## Li$_{2}$(N$_{2}$H$_{4}$)(BH$_{4}$)$_{2}$ (P2$_{1}$2$_{1}$2$_{1}$)
r2SCAN+rVV10 results
ratio of bulk to shear moduli (K/G): 1.67
longitudinal sound velocity: 5.71 km/s
shear wave velocity: 3.30 km/s
Debye sound velocity v$_{D}$: 3.66 km/s
Debye temperature (Θ$_{D}$): 547 K
lower limit of lattice thermal conductivity: 1.7 W/m-K

## TiNbC (P3m1)
r2SCAN meta-GGA results
reflectance trough wavelength: 430 nm
reflectance at the dip: 43 %

## SrPtSbO$_{6}$ (P312), 121Sb Mössbauer resonance
r2SCAN meta-GGA results
isomeric shift of Sb referred to InSb: 6.81 mm/s
quadrupole coupling eQV_zz at the Sb site: -2.90 mm/s
electric field gradient (EFG) V$_{zz}$ at antimony nuclei: 6.61 ×10²¹ V/m²
(V$_{xx}$ − V$_{yy}$)/V$_{zz}$ at the Sb site: 0.00

## TlPbTeI (R3m)
r2SCAN shifted to the HSE06 gap+SOC results
ordinary-ray index of refraction at a wavelength of 589 nm: 4.23
n$_{c}$(589 nm): 4.18

## Li$_{3}$CeTe$_{3}$ (R$\bar{3}$)
r2SCAN+rVV10 results
magnetization M: 0.00 μB/atom

## CsNa$_{2}$NbO$_{4}$ (I$\bar{4}$2m)
r2SCAN+SOC results
valence-band spin splitting: 0.00 meV
spin splitting of the conduction band: 0.00 meV

## C$_{14}$H$_{12}$CdN$_{4}$OS$_{2}$ (C2/c)
r2SCAN+rVV10 results
second-order elastic constant C$_{11}$: 35.7 GPa
second-order elastic constant C$_{12}$: 17.5 GPa
second-order elastic constant C$_{13}$: 19.5 GPa
second-order elastic constant C$_{22}$: 24.0 GPa
second-order elastic constant C$_{23}$: 13.8 GPa
second-order elastic constant C$_{33}$: 27.4 GPa

## In$_{3}$CrF$_{6}$ (R$\bar{3}$)
HSE06 hybrid DFT results
largest unsigned sphere-projected magnetic moment among chromium sites: 2.46 μ_B

## CaGaAs (Cmcm)
r2SCAN meta-GGA results
magnitude of e²qQ/h at the Ga site: 33.8 MHz
maximum gallium nuclear quadrupole resonance (NQR) frequency: 19.0 MHz
electric field gradient (EFG) V$_{zz}$ at arsenic nuclei: -12.1 ×10²¹ V/m²
(V$_{xx}$ − V$_{yy}$)/V$_{zz}$ at the As site: 0.21
magnitude of e²qQ/h at the As site: 90.9 MHz
maximum arsenic nuclear quadrupole resonance (NQR) frequency: 45.8 MHz

## Ba$_{9}$In$_{4}$N (I4/m)
r2SCAN meta-GGA results
nearest-neighbour bond length d(Ba–N): 2.67 Å
nearest-neighbour bond length d(Ba–In): 3.59 Å

## CaLa$_{4}$Y$_{3}$Te$_{8}$ (R$\bar{3}$m)
r2SCAN+rVV10 results
average Bader charge of Ca: 1.40 e
average Bader charge of La: 1.45 e
average Bader charge of Y: 1.68 e
average Bader charge of Te: -1.53 e

## ordered Ta$_{0.2}$Nb$_{0.8}$Mn (P4/mmm)
r2SCAN meta-GGA results
absorption cross section per particle volume (C$_{abs}$/V) for a small sphere immersed in water, 400 to 700 nm: 6.9 μm²/μm³
absorption cross section per particle volume (C$_{abs}$/V) for a small sphere immersed in water, 700 to 1350 nm: 2.1 μm²/μm³

## Ta$_{6}$CrRh (I4/mmm)
r2SCAN meta-GGA results
bulk modulus K: 224 GPa

## RbAuGeS$_{3}$ (C2/m)
r2SCAN+rVV10 shifted to the HSE06 gap results
calculated absorption edge offset above E$_{g}$: 0.38 eV
energy at which direct absorption first reaches 10 per micrometre: 3.64 eV
coefficient of direct absorption for 589 nm light: 0.00 per μm
limiting efficiency of a 0.5-micrometre-thick solar cell based on the direct absorption spectrum: 5.4 %

## Sr$_{5}$Pd$_{2}$In (I4/mcm)
r2SCAN meta-GGA results
real part ε$_{1}$ of the complex permittivity for 633 nm light: -4.6
Im(ε) at 633 nm: 13

## ordered Sr$_{1.5}$Ca$_{0.5}$Mg (P4/mmm)
r2SCAN meta-GGA results
average Bader charge of Sr: 1.07 e
average Bader charge of Ca: -0.47 e
average Bader charge of Mg: -1.36 e